Compound, Case, Method, Remark, Valence band maximum with respect to the top-surface vacuum level [eV], Conduction band minimum relative to the top vacuum level [eV]
bilayer of α-In2Se3 (fourfold side down) on α-In2Se3 (fourfold side up) in AcBbA CbBaC stacking, "stacking written from the bottom layer up, anion sites capitalized", DFT-LDA, not checked against measurements, -6.477, -6.018
R-stacked bilayer of trigonal prismatic WSe₂ with the top-layer anions directly above the bottom-layer metal atoms, "under -4% biaxial strain, stacking listed bottom to top, anions in uppercase", optB86b-vdW, not checked against measurements, -5.131, -3.941